Calculated properties

| formula | symmetry | system | functional | result |
|---|---|---|---|---|
| AgPd2AuSn2(10-10) | P-3m1 | 4.0 Å thick film | DFT-PBEsol | mean nearest-neighbor separation 2.635 Å; extent of the slab's atomic coordinates along the surface normal 2.970 Å; minimum atomic pair distance r_min 2.553 Å |
| ZrNF(001) | P21/c | 7.9 Å thick film | DFT-PBEsol | mean nearest-neighbor separation 2.049 Å; extent of the slab's atomic coordinates along the surface normal 7.238 Å; minimum atomic pair distance r_min 1.868 Å |
| Bi2Sb2Se3Te3 | Cm | sheet, 3 layers | PBE+D3(BJ) | mean nearest-neighbor separation 2.920 Å; thickness between the outermost atoms 27.01 Å; average layer-to-layer distance 9.796 Å |
| CuO(101) | P42/mmc | 7.6 Å thick film | DFT-PBEsol | mean nearest-neighbor separation 1.856 Å; extent of the slab's atomic coordinates along the surface normal 6.054 Å; minimum atomic pair distance r_min 1.818 Å |
| WP(110) | I41md | 3.4 Å thick film | DFT-PBEsol | mean nearest-neighbor separation 2.382 Å; extent of the slab's atomic coordinates along the surface normal 2.796 Å; minimum atomic pair distance r_min 2.372 Å |
| RuOCl2 | Immm | two-dimensional (2D) nanosheet, 1-layer | PBE+D3(BJ) | mean nearest-neighbor separation 2.114 Å; thickness between the outermost atoms 3.243 Å; unit-cell edge length a 3.532 Å; unit-cell parameter b 3.661 Å |
| FeB-type TiSi(100) | Pnma | 13.1 Å thick film | DFT-PBE | mean nearest-neighbor separation 2.468 Å; extent of the slab's atomic coordinates along the surface normal 11.41 Å; minimum atomic pair distance r_min 2.380 Å |
| MnCoP(010) | Pnma | 3.4 Å thick film | DFT-PBEsol | mean nearest-neighbor separation 2.248 Å; extent of the slab's atomic coordinates along the surface normal 1.999 Å; minimum atomic pair distance r_min 2.200 Å |
| CdZnO2 | Pmn21 | (100) surface, 5.1 Å film | DFT-PBEsol | mean nearest-neighbor separation 1.962 Å; extent of the slab's atomic coordinates along the surface normal 3.589 Å; minimum atomic pair distance r_min 1.872 Å |
| half-Heusler LuNiSb(110) | F-43m | 8.7 Å thick film | DFT-PBEsol | mean nearest-neighbor separation 2.580 Å; extent of the slab's atomic coordinates along the surface normal 6.774 Å; minimum atomic pair distance r_min 2.504 Å |
| B1 RbF(001) | - | 11.5 Å thick film | DFT-r2SCAN | mean nearest-neighbor separation 2.774 Å; extent of the slab's atomic coordinates along the surface normal 8.441 Å; minimum atomic pair distance r_min 2.767 Å |
| TiSSe | P63mc | two-dimensional (2D) nanosheet, 3-layer | PBE+D3(BJ) | mean nearest-neighbor separation 2.452 Å; thickness between the outermost atoms 14.76 Å; average layer-to-layer distance 5.880 Å |
| Al2NP(11-20) | P3m1 | 5.2 Å thick film | DFT-PBE | mean nearest-neighbor separation 1.973 Å; extent of the slab's atomic coordinates along the surface normal 4.351 Å; minimum atomic pair distance r_min 1.814 Å |
| MnP-type PtSi(001) | - | 5.9 Å thick film | DFT-PBEsol | mean nearest-neighbor separation 2.406 Å; extent of the slab's atomic coordinates along the surface normal 4.843 Å; minimum atomic pair distance r_min 2.381 Å |
| PtNiSi2(010) | Pmc21 | 17.3 Å thick film | DFT-PBEsol | mean nearest-neighbor separation 2.315 Å; extent of the slab's atomic coordinates along the surface normal 16.02 Å; minimum atomic pair distance r_min 2.261 Å |
| InGaS2 | P-3m1 | two-dimensional (2D) nanosheet, 2-layer | PBE+D3(BJ) | mean nearest-neighbor separation 2.446 Å; thickness between the outermost atoms 12.93 Å; average layer-to-layer distance 7.872 Å |
| CdHg4Se5(100) | I-4m2 | 6.6 Å thick film | DFT-PBE | mean nearest-neighbor separation 2.650 Å; extent of the slab's atomic coordinates along the surface normal 4.792 Å; minimum atomic pair distance r_min 2.623 Å |
| PtPdSi2 | P21/m | (010) surface, 3.6 Å film | DFT-PBE | mean nearest-neighbor separation 2.431 Å; extent of the slab's atomic coordinates along the surface normal 2.588 Å; minimum atomic pair distance r_min 2.421 Å |
| IrPtGe2(100) | Pmn21 | 5.5 Å thick film | DFT-r2SCAN | mean nearest-neighbor separation 2.443 Å; extent of the slab's atomic coordinates along the surface normal 3.672 Å; minimum atomic pair distance r_min 2.419 Å |
| orthorhombic tridymite (SiO2) | C2221 | (110) surface, 13.2 Å film | DFT-PBE | mean nearest-neighbor separation 1.592 Å; extent of the slab's atomic coordinates along the surface normal 12.05 Å; minimum atomic pair distance r_min 1.535 Å |
| WMo(010) | Cmmm | 6.7 Å thick film | DFT-PBE | mean nearest-neighbor separation 2.685 Å; extent of the slab's atomic coordinates along the surface normal 4.358 Å; minimum atomic pair distance r_min 2.664 Å |
| Cu | Fm-3m | (111) surface, 4.2 Å film | DFT-PBE | mean nearest-neighbor separation 2.564 Å; extent of the slab's atomic coordinates along the surface normal 2.092 Å; minimum atomic pair distance r_min 2.564 Å |
| Fe | - | (111) film, about 12 Å thick, with Mn for the outermost Fe | DFT-PBEsol | mean nearest-neighbor separation 2.352 Å; thickness between the outermost atoms 11.17 Å; substituent–host NN distance in the slab 2.418 Å |
| NiAs-type NiBi | P63/mmc | (10-10) surface, 3.6 Å film | DFT-PBEsol | mean nearest-neighbor separation 2.611 Å; extent of the slab's atomic coordinates along the surface normal 2.072 Å; minimum atomic pair distance r_min 2.585 Å |
| NaLiC2(100) | Imm2 | 8.1 Å thick film | DFT-PBE | mean nearest-neighbor separation 1.819 Å; extent of the slab's atomic coordinates along the surface normal 6.919 Å; minimum atomic pair distance r_min 1.262 Å |
| ZrSSe | P63mc | two-dimensional (2D) nanosheet, 2-layer | PBE+D3(BJ) | mean nearest-neighbor separation 2.614 Å; thickness between the outermost atoms 9.473 Å; average layer-to-layer distance 6.215 Å |
| PdPtTe2 | R3m | (11-20) surface, 8.0 Å film | DFT-PBEsol | mean nearest-neighbor separation 2.604 Å; extent of the slab's atomic coordinates along the surface normal 6.283 Å; minimum atomic pair distance r_min 2.593 Å |
| LaYO3 | P3m1 | (11-20) surface, 5.7 Å film | DFT-PBEsol | mean nearest-neighbor separation 2.195 Å; extent of the slab's atomic coordinates along the surface normal 4.403 Å; minimum atomic pair distance r_min 2.053 Å |
| In2AlSbAs2(11-20) | P3m1 | 6.6 Å thick film | DFT-PBE | mean nearest-neighbor separation 2.604 Å; extent of the slab's atomic coordinates along the surface normal 5.325 Å; minimum atomic pair distance r_min 2.447 Å |
| SrAu2As2(100) | P4/nmm | 4.5 Å thick film | DFT-PBEsol | mean nearest-neighbor separation 2.650 Å; extent of the slab's atomic coordinates along the surface normal 3.001 Å; minimum atomic pair distance r_min 2.533 Å |
| hexagonal FeTe | P63/mmc | (11-20) surface, 4.0 Å film | DFT-PBEsol | mean nearest-neighbor separation 2.510 Å; extent of the slab's atomic coordinates along the surface normal 2.728 Å; minimum atomic pair distance r_min 2.485 Å |
| Mo2Fe(001) | Fmmm | 19.3 Å thick film | DFT-PBE | mean nearest-neighbor separation 2.590 Å; extent of the slab's atomic coordinates along the surface normal 16.95 Å; minimum atomic pair distance r_min 2.568 Å |